MgPdF4 (magnesium palladium fluoride) [Cmmm] by r²SCAN => volume 12.4 Å³ per atom
GeSi8C [Cm] by LDA => density of states within about 0.4 eV of the Fermi level 0.096 states/eV per atom
Ni8N (nickel nitride) [Fm-3m], (111) face, 4.1 Å thick layer by r²SCAN => surface energy 2.15 J/m²
MnHfAs2 [P-3m1], P substituting for As (next to 3 Hf and 3 Mn), 1 in 16 by r²SCAN => substitution energy -0.23 eV
BaIrAs2 (barium iridium arsenide) [Cmcm], (001) face, 4.5 Å thick layer by HSEsol => calculated band gap 0.00 eV
Pb4SSe2Te [P4/mmm] by SevenNet-0 (machine-learned potential) => lowest optical phonon at the zone centre (negative if imaginary) -61.19 cm⁻¹
HfZrMoS6 (hafnium zirconium molybdenum sulfide) [P312] by MN12-SX => calculated band gap 0.00 eV
NiTi2O5 (nickel titanium oxide) [Cmcm], (001) face, 4.9 Å thick layer by EV93 => electron affinity 3.22 eV
InGaSTe, nanosheet by HSE (remark: doubtful) => ionization potential 5.60 eV
Ru-Co-Ni compound RuCo4Ni3 [Pmm2], (110) face, 10.1 Å thick layer by GGA-PBEsol => net moment 0.97 μB per atom
Zn8S5Te3 [Cm], neutral S vacancy (site 4 of 5), 32-atom cell, from the pure elements by PET-MAD-S 1.6 (machine-learned potential) => defect formation energy 3.93 eV
CsLiHgSe2 (cesium lithium mercury selenide) [I-4m2], magnesium-on-lithium substitution, 1 out of 5 by GGA-PBEsol => substitution energy 0.67 eV
K2PdS2 (potassium palladium sulfide) [Cmc21], (010) face, 22.9 Å thick layer by HSE => ionization potential 3.78 eV
D022 MoNi3 [I4/mmm], (100) face, 3.5 Å thick layer by r²SCAN => density of states within about 0.2 eV of the Fermi level 1.530 states/eV per atom
MgCd5Se4Te2 [P3m1], phosphorus-on-selenium substitution (site 3 of 4), 1 out of 12 by HSE => calculated widest gap near the Fermi level 1.313 eV, calculated gap between filled and empty levels 0.000 eV
K2NaTiOF5 [I4mm], (100) face, 11.7 Å thick layer by HSE => ionization potential 8.04 eV